Task: estimate the LAK result for InY2N (R-3m, #166).
Answer: mean atomic volume 22 A^3/atom

Q: What does optB88-vdW give for SnGaCu2Sr (Imm2, #44)?
A: The mean atomic volume is 21 A^3/atom.

Q: What does DFT (PBEsol) give for Pd5Mn (P-62m, #189) (under +6.75% shear between [1-100] and [11-20]) (remark: not the ground state)?
A: The average DOS within approximately ±0.2 eV of the Fermi level is 1.225 states/eV per atom, the spin polarisation near the Fermi level is 19.84 %, the largest local spin magnetic moment μ_spin is 3.910 μB, the elastic strain energy is 9.651 meV/atom and the shearing stress (τ) is 3.299 GPa.

Task: estimate the SevenNet-l3i5 (machine-learned potential) result for ZnCoBa2N (P4/mmm, #123) (remark: without LO-TO splitting).
Answer: top zone-centre optical mode 533 cm-1

Q: What does r2SCAN+D3(BJ) give for Bi2N (R-3m)?
A: The average DOS within approximately ±0.2 eV of the Fermi level is 0.472 states/eV per atom, the shear modulus (VRH average) is 19.34 GPa, the Hill Young's modulus E_H is 52.83 GPa, the second-order elastic constant C11 is 122.3 GPa, the second-order elastic constant C12 is 57.82 GPa and the second-order elastic constant C13 is 43.18 GPa.

Q: What does DFT-LDA give for Zn3FeTe4 (P-42m, #111)?
A: The average DOS within approximately ±0.4 eV of the Fermi level is 0.404 states/eV per atom and the largest local spin magnetic moment μ_spin is 3.283 μB.

Task: estimate the SevenNet-0 (machine-learned potential) result for TiTaC (P21/m).
Answer: E_form -0.7 eV/atom

Task: estimate the r2SCAN meta-GGA result for ZnNaCs2F6 (Fm-3m, #225) (remark: without LO-TO splitting).
Answer: top zone-centre optical mode 408 cm-1

Q: What does DFT (PBEsol) give for ordered BaCa4Zn0.5Cd0.5 (I4/mmm, #139)?
A: The mean atomic volume is 38 A^3/atom.

Task: estimate the r2SCAN meta-GGA result for Cd5MgS6 (P3m1, #156).
Answer: mass density 4.319 g/cm3, average distance from each atom to its closest neighbor 2.520 angstrom, lattice parameter a 4.141 angstrom, c-axis length 20.16 angstrom and average of the 4 shortest interatomic distances from the S site 2.531 angstrom

Q: What does DFT (PBEsol) give for TiW2CN2 (Cm)?
A: The B_0 is 372 GPa.

Task: estimate the r2SCAN meta-GGA result for Ta2Nb3V (R-3m).
Answer: lattice parameter a 5.353 angstrom, c-axis length 12.77 angstrom, mass density 10.87 g/cm3 and average distance from each atom to its closest neighbor 2.777 angstrom

Task: estimate the r2SCAN meta-GGA result for Cu3BaO4 (Cmmm, #65) (+3% isotropic strain within the (010) plane).
Answer: largest local spin magnetic moment μ_spin 0.567 μB, elastic strain energy 14.23 meV/atom and mean biaxial stress (tension positive) 4.881 GPa

Task: estimate the HSE06 hybrid DFT result for BiInCu (P63mc, #186).
Answer: second-order elastic constant C33 64.95 GPa, second-order elastic constant C44 22.99 GPa, Poisson's ratio ν_H in the Hill approximation 0.356, longitudinal wave speed c_L in a polycrystal 2.975 km/s, transverse elastic wave velocity in the polycrystal 1.406 km/s and Debye temperature Θ_D from the average sound velocity 163.2 K

Q: What does r2SCAN+rVV10 give for Co5Zr (F-43m, #216)?
A: The E_form is -0.1 eV/atom.

Q: What does HISS+SOC give for Zn3CaSe4 (R3m, #160)?
A: The mean atomic volume is 25 A^3/atom.